Calculations on YGeO (space group #11) with r²SCAN yield a magnetic moment of 0.00 μB/atom.
With r²SCAN, we obtain for Sr17ScCu18P18 (space group #164) (remark: the magnetic order is undecided) a magnetic moment of 0.01 μB/atom.